First-principles data

gaseous Ti(OMe)4(NHMe2)⁻, doublet, anion of: (dimethylamine)tetramethoxotitanium by ωB97X-D3(BJ) => widest O–Ti–O angle 124 °